{"compound": "NaBaCeSbO₆", "space_group": "#216", "method": "PBEsol", "computed electronic band gap [eV]": 2.08}
{"compound": "IrRhCo₂", "space_group": "#8", "method": "optB88-vdW", "computed electronic band gap [eV]": 0.00}
{"compound": "tetragonal PbTiO₃", "system": "+2.4% uniaxial strain along [100]", "method": "HSEsol", "computed electronic band gap [eV]": 3.12}
{"compound": "Li₂MnCoP₂", "space_group": "#115", "system": "+1% biaxial strain in the (001) plane", "method": "PBEsol", "computed electronic band gap [eV]": 0.00}
{"compound": "PdO₂", "space_group": "#136", "system": "at 8 GPa", "method": "PBE", "computed electronic band gap [eV]": 0.00}
{"compound": "InGaBAs₃", "space_group": "#156", "method": "HSE06", "computed electronic band gap [eV]": 0.00}
{"compound": "MoTaSe₄", "space_group": "#187", "method": "r²SCAN", "computed electronic band gap [eV]": 0.00}
{"compound": "MgCdZn₂O₄", "space_group": "#156", "system": "-3% uniaxial strain along [1-100]", "method": "PBE0@PBE", "computed electronic band gap [eV]": 2.63}